First-principles data

compound; space group; functional; compression modulus [GPa]
rhombohedral TaNb2TiN4; #160; PET-MAD-S 1.6 (machine-learned potential); 247